{"compound": "marcasite-type FeSe2", "space_group": "Pnnm", "method": "HSE06", "calculated Eg^dir [eV]": 2.18}
{"compound": "AlLuCO", "space_group": "R-3m, No. 166", "method": "HSE06", "calculated Eg^dir [eV]": 2.31}